Formula	Symmetry	experiment	Functional	Remark	Result
monoclinic BiInAu3	P21/m	-	DFT (r2SCAN)	elastically unstable	density 13.7 g/cm³
triclinic C20H22N2NiO10S2	P-1	-	r²SCAN+rVV10 shifted to the HSE06 gap	-	refractive index at 589 nm (at 40° from a) 1.54; refractive index at 589 nm (nearly perpendicular to the ab plane) 1.90; refractive index at 589 nm (at 13° from b) 1.95
orthorhombic Sc2O3	Pna21	Sc2O3 (Ia-3): refractive index = 1.994 (at 589 nm); Sc2O3 (cubic, Ia-3): refractive index = 1.9943 (at 589 nm)	r²SCAN shifted to the HSE06 gap	-	refractive index at 589 nm (along a) 2.03; refractive index at 589 nm (along b) 1.99; refractive index at 589 nm (along c) 1.97
monoclinic HfAgGe2O7	C2	-	DFT (r2SCAN)	-	mean electron mass 9.10 m_e
triclinic OsLi2CsBr8	P-1	-	r²SCAN+rVV10	-	mean electron mass 21.00 m_e
δ-TaN	Fm-3m	density = 15.6 g/cm³ (δ, fcc); TaN (phase not stated): bulk modulus = 288 GPa; TaN (ε, P-62m): Young's modulus = 575.65 GPa (293 K)	DFT (r2SCAN)	-	shear modulus 117 GPa; Young's modulus 316 GPa; Poisson ratio 0.35; density 15.2 g/cm³; hydrostatic bulk modulus 354 GPa; universal anisotropy index 5.3
tetragonal Ga2Rh3Nb	P4/mmm	-	DFT (r2SCAN)	-	resistivity times mean free path along worst axis 16.2 ×10⁻¹⁶ Ω m²
Ti2NiAl	I4/mmm	-	DFT (r2SCAN)	-	quadrupole coupling size (Al) 0.268 MHz; highest NQR line (Al) 0.080 MHz
NiV2Te2O10	P-1	-	r²SCAN+U	-	largest spin moment within a sphere 1.69 μB
monoclinic Mn4La3BaO10	Cc	-	r²SCAN+U	-	mean Bader basin volume (Ba) 22.4 Å³; mean Bader basin volume (La) 18.8 Å³; mean Bader basin volume (Mn) 10.7 Å³; mean Bader basin volume (O) 14.0 Å³
LaIr2Sn2	P21/m	-	DFT (r2SCAN)	-	elastic constant (C46) -10.5 GPa
monoclinic V2CoF9	C2	-	r²SCAN+U	-	field gradient Vzz (Co) 8.97 ×10²¹ V/m²; field gradient's asymmetry (Co) 0.04; quadrupole coupling size (Co) 91.1 MHz; highest NQR line (Co) 19.5 MHz; field gradient Vzz (V) -6.58 ×10²¹ V/m²; field gradient's asymmetry (V) 0.89